Computed values

At the DFT-r2SCAN level, Ag10In6P7 (No. 115) shows a mean atomic volume of 22.0 Å³ per atom.
At the r2SCANh level, CaMgTaN3 (Cc) shows a mean atomic volume of 14.7 Å³ per atom.
According to vdW-DF-cx, Nb2SiTe2 (No. 139) has a mean atomic volume of 20.6 Å³ per atom.
At the DFT-r2SCAN level, CdMnS2 (P3m1) shows a mean atomic volume of 23.4 Å³ per atom.
At the DFT-HSE06 level, Li2Zn2InGaP4 (No. 25) shows a mean atomic volume of 18.6 Å³ per atom.
At the DFT-r2SCAN level, Ti2V2O9 (No. 15) shows a mean atomic volume of 10.3 Å³ per atom.
According to DFT-r2SCAN, V2WRe (No. 123) has a mean atomic volume of 14.1 Å³ per atom.
At the DFT-HSE06 level, Ti2SnO6 (No. 162) shows a mean atomic volume of 10.7 Å³ per atom.
According to r2SCAN+rVV10, PdBi3 (No. 204) has a mean atomic volume of 29.7 Å³ per atom.
At the DFT-r2SCAN level, Li2ZrBi2 (No. 164) shows a mean atomic volume of 24.6 Å³ per atom.
At the r2SCAN+rVV10 level, In2GeTe3 (No. 71) shows a mean atomic volume of 28.6 Å³ per atom.
At the B3LYP level, BeB2O4 (No. 148) shows a mean atomic volume of 7.2 Å³ per atom.
At the DFT-r2SCAN level, LiSbP2S6 (No. 146) shows a mean atomic volume of 23.2 Å³ per atom.
According to r2SCAN+rVV10, InGa3 (No. 63) has a mean atomic volume of 20.0 Å³ per atom.
At the DFT-r2SCAN level, Mg2VO3 (No. 139) shows a mean atomic volume of 9.6 Å³ per atom.
According to DFT-r2SCAN, FeV4S8 (No. 216) has a mean atomic volume of 17.9 Å³ per atom.